Computed values

We ran vdW-DF-C09 on NaS2 (P63/mmc) (remark: doubtful: it includes the strain energy of another functional's geometry) and found that its energy relative to the I-42d phase is 753.0 meV/atom.
We ran PET-OMAD-S (machine-learned potential) on ZnGeAs2 (zinc germanium arsenide) (No. 115) and found that its energy relative to the I-42d phase is 17.71 meV/atom.